| formula | space group | functional | remark | result | experiment |
|---|---|---|---|---|---|
| tetragonal RbZn4P3 | P4/mmm | DFT (r2SCAN) | - | ion-clamped dielectric constant 8.50; ionic dielectric constant 12.8; refraction index 2.92; linear birefringence 0.603; below-bandgap Fresnel reflectance 0.239; electronic polarizability 28.1 Å³ per formula unit | - |
| Sb2O(SO4)2 | P41212 | DFT (r2SCAN) | - | ion-clamped dielectric constant 3.19; ionic dielectric constant 18.3; refraction index 1.79; linear birefringence 0.103; below-bandgap Fresnel reflectance 0.080; electronic polarizability 19.4 Å³ per formula unit | - |
| monoclinic LiOH·H2O | C2/m | hybrid DFT (HSE06) | - | ion-clamped dielectric constant 2.20; refraction index 1.48; linear birefringence 0.072; below-bandgap Fresnel reflectance 0.038; electronic polarizability 3.00 Å³ per formula unit | refractive index 1.46 (monoclinic, at 589 nm, least principal value, 298 K) |
| Ca2MgGe2O7 | P-421m | DFT (r2SCAN) | has imaginary modes | ion-clamped dielectric constant 2.97; refraction index 1.72; linear birefringence 0.028; below-bandgap Fresnel reflectance 0.071; electronic polarizability 15.5 Å³ per formula unit; highest polar LO phonon frequency 874 1/cm | - |
| monoclinic Cu(NH3)2Br | C2/c | hybrid DFT (HSE06) | - | ion-clamped dielectric constant 3.05; refraction index 1.75; linear birefringence 0.171; below-bandgap Fresnel reflectance 0.074; electronic polarizability 10.5 Å³ per formula unit | - |
| Na4MgSi2Se6 | C2 | hybrid DFT (HSE06) | - | ion-clamped dielectric constant 4.68; refraction index 2.16; linear birefringence 0.123; below-bandgap Fresnel reflectance 0.135; electronic polarizability 40.3 Å³ per formula unit | - |
| monoclinic Sr2YNbO6 | P21/c | hybrid DFT (HSE06) | - | ion-clamped dielectric constant 4.00; refraction index 2.00; linear birefringence 0.009; below-bandgap Fresnel reflectance 0.111; electronic polarizability 16.8 Å³ per formula unit | - |
| trigonal Sr4Ru2O9 | P321 | hybrid DFT (HSE06) | - | ion-clamped dielectric constant 4.22; refraction index 2.05; linear birefringence 0.038; below-bandgap Fresnel reflectance 0.119; electronic polarizability 27.0 Å³ per formula unit | - |